Computed values

[r2SCAN] TiTa4Mo5 [P4/mmm], Hf substituting for Ti, 1 in 4: DOS within ~0.4 eV of E_F = 0.932 states/eV per atom